{"compound": "silicon-I", "system": "Au on a lattice site neighboring a Mn interstitial defect, charge -1, spin 5/2, about C3v symmetry, nucleus: Si with 4 Si at 2.36 to 2.44 Å and 1 Mn at 2.73 Å, 2.73 Å from the atom with the most spin, mean of 3 alike", "method": "hybrid DFT (HSE06)", "remark": "sensitive to the k-mesh; the isotropic part lacks core polarization", "weakest principal silicon-29 hyperfine coupling [MHz]": -1.75, "middle principal silicon-29 HFC value by magnitude [MHz]": -2.00, "largest-magnitude principal value of the ²⁹Si hyperfine tensor [MHz]": -4.97}